Formula  Space group  Method  Average distance d_avg from Co to the 7 nearest atoms [angstrom]
IrCo3Sb4P4  P1  HSE06 hybrid DFT  2.429